Calculated properties

| formula | system | functional | remark | molecular ΔE_ads (negative for binding) [eV] |
|---|---|---|---|---|
| amorphous SiO2 with 4.1 OH per nm² | tricarbonyl(trimethylenemethane)ruthenium adsorbed on a full inhibitor layer of trimethoxy(propyl)silane (bound by Si(nPr)(OMe)3 + H* → SiC5H13O2* + CH4O; 2.8 per nm²), less one molecule per cell,, 1.45 nm² cell | HSE06-D3(BJ)//r2SCAN+rVV10 | not checked against measurements; one patch of a glass that a learned potential made; the slab has a lower form | -0.84 |
| amorphous HfO2 surface with an OH density of 6.7 nm⁻² | HfI4 adsorbed on a full inhibitor layer of trimethoxy(propyl)silane (bound by Si(nPr)(OMe)3 + H* → SiC5H13O2* + CH4O; 2.5 per nm²), 1.19 nm² cell | r2SCAN+rVV10 | not checked against measurements; one patch of a glass that a learned potential made | -0.54 |
| Ru (0001), bare | NH3 adsorbed on a full inhibitor layer of acetylacetone (enol) (bound by Hacac → C5H7O2* + ½ H2; 2.5 per nm²), 1.57 nm² cell | RPBE//r2SCAN+rVV10 | r2SCAN+rVV10 missed its lab check on layers' densities and losses | 0.32 |
| a-MoO3 with 4.1 OH/nm² (Mo native oxide model) | tetrakis(dimethylamido)hafnium adsorbed, 1.46 nm² cell | HSE06-D3(BJ)//r2SCAN+rVV10 | not checked against measurements; an electron probably moves on adsorption; one patch of a glass that a learned potential made | -2.16 |